Relaxed structures from a DFT study of Au on Mo's site in free-standing monolayer 2H-MoS2

They can include metastable forms and reference structures, such as a clean host or a free molecule. Learned potentials proposed many of the starting structures, and made any amorphous part.

A slab (AuMo35S72, charge +1), relaxed in rev-vdW-DF2:
108
Lattice="19.0201 0 0 -9.5101 16.4719 0 0 0 19" pbc="T T F"
S 6.294 12.753 7.85
S 4.681 15.546 7.85
S 7.775 15.47 7.78
S 6.335 1.838 7.945
S 9.5 1.833 7.91
S 12.657 1.835 7.884
S 15.843 1.869 7.876
S -1.581 4.613 7.926
S 4.758 4.568 7.945
S 7.922 4.574 7.918
S 11.089 4.58 7.902
S 14.258 4.59 7.901
S -3.173 7.328 7.913
S -0.001 7.327 7.929
S 3.17 7.32 7.924
S 6.337 7.311 7.91
S 9.51 7.314 7.902
S 12.679 7.32 7.902
S 4.738 10.048 7.894
S 7.918 10.044 7.884
S -4.751 10.061 7.913
S -1.59 10.064 7.916
S 1.573 10.059 7.909
S 11.104 10.053 7.901
S -6.306 12.796 7.926
S -3.166 12.808 7.929
S -0.013 12.805 7.909
S 3.139 12.794 7.88
S 9.539 12.785 7.876
S -1.586 15.557 7.924
S 1.561 15.552 7.894
S 3.162 1.826 8.02
S -0.014 1.89 8.039
S 1.596 4.603 7.952
S -7.882 15.516 8.039
S -4.727 15.553 7.952
Mo 4.732 13.713 9.426
Mo 7.892 13.703 9.37
Mo 6.303 16.455 9.37
Mo 6.366 0.003 9.513
Mo 9.513 0.002 9.48
Mo 12.656 0.001 9.452
Mo 7.933 2.749 9.494
Mo 11.091 2.748 9.469
Mo 14.242 2.744 9.453
Mo 4.775 2.757 9.536
Mo 17.357 2.817 9.511
Mo 0.003 5.516 9.516
Mo 3.185 5.512 9.513
Mo 6.347 5.496 9.495
Mo 9.511 5.492 9.476
Mo 12.674 5.494 9.472
Mo 15.838 5.504 9.485
Mo -1.592 8.241 9.49
Mo 1.585 8.244 9.492
Mo 4.758 8.238 9.48
Mo 7.925 8.231 9.469
Mo 11.095 8.229 9.472
Mo 14.258 8.232 9.48
Mo -3.17 10.973 9.49
Mo -0.004 10.979 9.483
Mo 3.163 10.978 9.466
Mo 6.328 10.96 9.452
Mo 9.497 10.962 9.453
Mo 12.685 10.965 9.485
Mo 11.117 13.624 9.51
Mo -4.732 13.717 9.515
Mo -1.579 13.723 9.492
Mo 1.579 13.722 9.466
Mo 1.596 2.856 9.584
Mo -6.24 16.426 9.583
Au 0.462 0.268 9.722
S 7.936 15.563 10.892
S 12.671 1.825 11.031
S 15.813 1.8 11.009
S 11.095 4.576 11.042
S 14.246 4.566 11.038
S 9.51 7.321 11.042
S 12.671 7.316 11.046
S 4.754 10.075 11.038
S 7.916 10.061 11.031
S 11.077 10.055 11.038
S 3.174 12.814 11.025
S 6.334 12.815 10.986
S 9.466 12.795 11.009
S 1.592 15.552 11.038
S 4.755 15.551 10.986
S 6.374 1.839 11.085
S 9.525 1.832 11.051
S 3.207 1.852 11.125
S -1.613 4.623 11.086
S 4.779 4.601 11.085
S 7.94 4.584 11.058
S 1.607 4.678 11.119
S -3.185 7.328 11.055
S 6.349 7.333 11.051
S -0.006 7.352 11.07
S 3.182 7.353 11.066
S -4.757 10.051 11.055
S -1.585 10.067 11.058
S 1.588 10.078 11.051
S -6.314 12.764 11.085
S -3.147 12.791 11.07
S 0.011 12.808 11.051
S -4.656 15.525 11.119
S -1.552 15.552 11.066
S -0.022 2.081 11.22
S -7.721 15.413 11.218
